compound	case	functional	remark	result
the aqueous cleavage of the Si-N bond of Si(NHSiH3)2(OH)-NHSiH3 (a cluster model of silicon nitride) by NH2OH (by its O)	3 further explicit waters, etchant at 1 mol/L, an alternative to the lowest path found, associative path	LC-ωPBE-D3(BJ)/SMD//B3LYP-D4	this method missed its lab check; ωB97M-V's Si-N barriers are far below those from measured etch rates	Gibbs free energy of activation ΔG‡ at 25 °C for the greatest climb from the reactants or any previously reached minimum 63.8 kJ mol⁻¹
hydrolytic Si–O scission aided by H3PO4(aq) in the Si(OSiH3)(CH3)2-OSiH3 cluster representing a low-k SiCOH dielectric	reactants plus 3 explicit H2O, etchant conc. 1 M, direct non-adduct route	LC-ωPBE-D3(BJ)/SMD//B3LYP-D4	this method missed its lab check	Gibbs free energy of activation ΔG‡ at 25 °C for the greatest climb from the reactants or any previously reached minimum 97.9 kJ mol⁻¹; log10 of the Eyring rate constant per bond (s⁻¹) at 25 °C and 1 M etchant -4.4
wet-etch step in which liquid water breaks the Si-H bond of the silicon model cluster SiH(SiH3)2-H	no further explicit waters, etchant at 1 mol/L, direct path with no adduct	ωB97M-V/C-PCM//B3LYP-D4	this method missed its lab check	Gibbs free energy of activation ΔG‡ at 25 °C for the greatest climb from the reactants or any previously reached minimum 177.8 kJ mol⁻¹; lg(k/s⁻¹) per bond from Eyring theory in pure H2O at 25 °C -18.4
reaction of SiCl3-Cl with aqueous H3O⁺ that breaks the Si-Cl bond by acid hydrolysis	explicit solvation by 3 further H2O, 1 mol dm⁻³ etchant, associative mechanism as an alternative to the lowest route found	LC-ωPBE-D3(BJ)/SMD//B3LYP-D4	this method missed its lab check; probably too high, as the hydronium must stay beside the bond	Gibbs free energy of activation ΔG‡ at 25 °C for the greatest climb from the reactants or any previously reached minimum 91.4 kJ mol⁻¹
aqueous cleavage of the Ge-Ge bond of Ge(GeH3)(OH)2-GeH3 (a cluster model of germanium) by F⁻ with NH4⁺	3 extra explicit H2O, preassociated etchant at 1 mol/L, alternative to the lowest path found, direct route, no adduct	r2SCAN-D4/SMD//B3LYP-D4	this method missed its lab check; ωB97M-V's barriers for Ge and SiGe are far above those from measured etch rates	Gibbs free energy of activation ΔG‡ at 25 °C for the greatest climb from the reactants or any previously reached minimum 109.7 kJ mol⁻¹
the aqueous cleavage of the Si-C bond of Si(OH)3-CH2SiH3 (a cluster model of SiC or SiCO) by water	3 further explicit waters, in pure water, associative path	ωB97M-V/C-PCM//B3LYP-D4	this method missed its lab check	Gibbs free energy of activation ΔG‡ at 25 °C for the greatest climb from the reactants or any previously reached minimum 191.3 kJ mol⁻¹; lg(k/s⁻¹) per bond from Eyring theory in pure H2O at 25 °C -20.7
the aqueous cleavage of the Si-N bond of SiH(NH2)2-NHSiH3 (a cluster model of hydrogen-rich nitride or polysilazane) by HF with H3O⁺	3 further explicit waters, etchant at 1 mol/L, its parts already together, associative path	ωB97M-V/SMD//B3LYP-D4	this method missed its lab check; probably overstates the barrier, as another protonated group would leave first; ωB97M-V's Si-N barriers are far below those from measured etch rates	Gibbs free energy of activation ΔG‡ at 25 °C for the greatest climb from the reactants or any previously reached minimum 26.2 kJ mol⁻¹; log₁₀(k_TST/s⁻¹) per bond (25 °C, [preassociated etchant] = 1 M) 8.2
H2SO4-assisted Si(NH2)3-NH2 + H2O reaction (aqueous Si–N cleavage, silicon nitride cluster model)	extra explicit H2O: 3, etchant: 1 mol/L, preassociated, mechanism: associative	ωB97M-V/SMD//B3LYP-D4	this method missed its lab check; ωB97M-V's Si-N barriers are far below those from measured etch rates	effective activation Gibbs energy at 25 °C (maximum rise above the lowest preceding minimum, reactants and off-path minima included) 47.3 kJ mol⁻¹; log₁₀(k_TST/s⁻¹) per bond (25 °C, [preassociated etchant] = 1 M) 4.5
Ge(SiH3)(OH)2-SiH3 + H2O2 reaction in water (Ge–Si bond oxidation, cluster model of SiGe)	2 additional explicit water molecules, 1 M etchant, stepwise oxidation	ωB97M-V/C-PCM//B3LYP-D4	this method missed its lab check; ωB97M-V's barriers for Ge and SiGe are far above those from measured etch rates	Gibbs free energy of activation ΔG‡ at 25 °C for the greatest climb from the reactants or any previously reached minimum 86.2 kJ mol⁻¹; log10 of the Eyring rate constant per bond (s⁻¹) at 25 °C and 1 M etchant -2.3
breaking of the Si-N bond by OH⁻(aq) in SiN_x modeled as the cluster Si(NH2)3-NHSi(OH)3	1 M etchant, 3 more waters treated explicitly, associative channel	r2SCAN-D4/SMD//B3LYP-D4	this method missed its lab check; ωB97M-V's Si-N barriers are far below those from measured etch rates	Gibbs free energy of activation ΔG‡ at 25 °C for the greatest climb from the reactants or any previously reached minimum 49.2 kJ mol⁻¹; log10 of the Eyring rate constant per bond (s⁻¹) at 25 °C and 1 M etchant 4.2
aqueous cleavage of the Si-O bond of Si(CH(CH3)2)(OH)2-OSiH3 (a cluster model of a low-k film or a silane's monolayer) by F⁻	1 M etchant, 3 more waters treated explicitly, associative channel	ωB97M-V/C-PCM//B3LYP-D4	this method missed its lab check	Gibbs free energy of activation ΔG‡ at 25 °C for the greatest climb from the reactants or any previously reached minimum 67.6 kJ mol⁻¹; log10 of the Eyring rate constant per bond (s⁻¹) at 25 °C and 1 M etchant 0.9
oxidative attack of H2O2 on the Si–Si bond of SiH2(OH)–Si(OH)3 (a cluster representing silicon) in water	3 additional explicit water molecules, 1 M etchant, stepwise oxidation	ωB97M-V/SMD//B3LYP-D4	this method missed its lab check	Gibbs free energy of activation ΔG‡ at 25 °C for the greatest climb from the reactants or any previously reached minimum 86.3 kJ mol⁻¹; log10 of the Eyring rate constant per bond (s⁻¹) at 25 °C and 1 M etchant -2.3; log10 of the dilute-limit bimolecular TST rate constant per bond in M⁻¹ s⁻¹ at 25 °C -2.3